DFT results

r2SCAN ΔSCF on r2SCAN+rVV10 geometries gives a surface Ti atom (bonded to H and 7 Si, and to Si of the adsorbate; level with the adsorbate-free surface's top heavy atom) beside intact adsorbed SiH2(NHtBu)2 on bare C54-TiSi2(001) (coverage 0.64 per nm²) (remark: its lab check passed, but had no case like this; the thin slab distorts; the surface is metastable, as it has a lower form; at best metastable, as a reacted form is lower) a titanium 2p3/2 core-electron binding energy shift (ΔCEBE) from the same level in the substrate of 0.49 eV, an initial-state contribution to the Ti 2p3/2 core-level shift relative to the substrate peak of 0.84 eV and a final-state contribution to the Ti 2p3/2 core-level shift relative to the substrate peak of -0.35 eV.
r2SCAN ΔSCF on r2SCAN+rVV10 geometries predicts that a Ti atom (in C9H21O3Ti; bonded to 3 O, and to N of the surface) of the adsorbed product of the step N-H* + Ti(OiPr)4 → N-Ti(OiPr)3* + iPrOH on NH-terminated TiN(111) (1 ML of NH on the sites of the next N layer) (coverage 1.08 per nm²) (remark: not checked against measurements; an idealized termination; the product may have lower forms; less sure for a transition metal in a compound) has a core-level Ti 2p3/2 binding-energy shift (relative to Ti bonded to 4 O in gaseous Ti(OiPr)4, after adding the adsorbate-free surface's work function) of -3.75 eV, an initial-state part of the Ti 2p3/2 shift (relative to Ti bonded to 4 O in gaseous Ti(OiPr)4, after adding the adsorbate-free surface's work function) of -0.63 eV and a final-state (screening) part of the Ti 2p3/2 shift (relative to Ti bonded to 4 O in gaseous Ti(OiPr)4, after adding the adsorbate-free surface's work function) of -3.12 eV.
PBEsol ΔSCF on r2SCAN+rVV10 geometries predicts that a surface Ti atom (bonded to 5 O, and to N of the adsorbate; 0.7 Å below the adsorbate-free surface's top heavy atom) beside intact adsorbed NH3 on pristine (101) facet of anatase TiO₂ (coverage 0.86 per nm²) (remark: less sure for a transition metal in a compound) has a titanium 2p3/2 core-electron binding energy shift (ΔCEBE) from the same level in the substrate of 0.03 eV.